First-principles data

We ran HLE16 on Al2 As7 In5 (R3m) and found that its mh* (harmonic average over directions) is 0.112 m_0.

When zincblende CdO (under 3 GPa) is calculated with TPSSh, the computed energy band gap is 0.47 eV. Measurements on CdO (Fm-3m) at ambient pressure find an optical gap of 2.5 eV (direct).

When Pb5Se4Te (C2/m) is calculated with r2SCAN (remark: without LO-TO splitting), the ω_max(Γ) is 134 1/cm.

When Hf1 Mo1 N4 Ti2 (Pmm2) is calculated with PBEsol, the bulk modulus B is 305 GPa.

When Bi1 In1 Ti6 (P-6m2) is calculated with r²SCAN+SOC, the formation energy per atom is -0.15 eV atom⁻¹.

We ran r2SCAN on Br2 Ca2 Cl1 O2 (Cm) (remark: doubtful: the cell and its end members may not have kept one structure) and found that its formation energy referenced to the C2/m phases of Ca2O2Cl3 and Ca2O2Br3 is -6.639 meV atom⁻¹.

We ran PET-OMAD-S (machine-learned potential) on ordered Be2Si0.5Ge0.5 (R-3m) (remark: without LO-TO splitting) and found that its ω_max(Γ) is 522 1/cm.

When Al2 N3 P1 Sb2 (P3m1) is calculated with LDA, the volume is 14.8 Å^3/atom.

We ran rev-vdW-DF2 on Al1 Si2 (P4/mmm) (keeping the Ga2Al lattice) and found that its density of electronic states g(E) within roughly 0.2 eV on either side of the Fermi level is 0.525 states/eV per atom.

We ran LDA on As1 Ba1 Sb1 (P2_1/m) (remark: doubtful: it includes the strain energy of another functional's geometry) and found that its formation energy per atom is -0.81 eV atom⁻¹.

When B1 Ba2 Cl1 O3 (P-3m1) is calculated with MACE-MPA-0 (machine-learned potential), the volume is 20.8 Å^3/atom.

When ordered HgSe0.125Te0.875 (P-42m) is calculated with PBEsol, the frequency of the lowest Γ-point optical mode (negative values denote imaginary frequencies) is 16.41 1/cm, the κl,avg (300 K) is 1.218 W/m-K, the basal-plane (⊥ c) lattice thermal conductivity at T = 300 K is 1.228 W/m-K, the lattice contribution to the c-axis thermal conductivity at 300 K is 1.198 W/m-K and the mean κ_lat of the monoisotopic crystal at T = 300 K is 1.220 W/m-K.

When As5 Au3 In2 (R3m) is calculated with MACE-MPA-0 (machine-learned potential), the formation energy per atom is 0.09 eV atom⁻¹.

We ran GAM on Ba1 Pt1 Sn2 (R-3m) and found that its formation energy per atom is -0.50 eV atom⁻¹.

When In1 Mo3 (Pm-3n) is calculated with PBEsol, the formation energy per atom is 0.14 eV atom⁻¹.

When Ba4 Cl1 H1 N2 (R-3m) is calculated with MACE-MPA-0 (machine-learned potential), the elastic constant C44 is 17.32 GPa, the Poisson's ratio (Voigt–Reuss–Hill average) is 0.300, the longitudinal wave speed cL in a polycrystal is 3.546 km/s, the transverse acoustic velocity vT in polycrystalline form is 1.894 km/s and the Debye temperature derived from elastic moduli is 211.1 K.